Within r²SCAN, a Zn atom (bonded to 4 O; 3.46 Å from the defect) at an O vacancy (charge +2; the missing O was bonded to 2 Ga and 1 Zn; nearest metals Ga at 2.3 Å, Zn at 2.4 Å, Ga at 2.4 Å, Ga at 3.1 Å and In at 3.5 Å) in amorphous InGaZnO4 (remark: such values missed their lab check; a learned potential made the glass) is found to have a ⁶⁷Zn NQCC (C_Q) of 20.0 MHz and an electric field gradient asymmetry parameter of 0.36.

Within r2SCAN with semicore states, a Zn atom (bonded to 4 O at 1.96 to 2.02 Å) in amorphous phase of In-Ga-Zn-O with 3:1:2 cation stoichiometry (defect-free, quenched sample 5) (remark: such values missed their lab check; a learned potential made the glass) is found to have a ⁶⁷Zn NQCC (C_Q) of 33.4 MHz.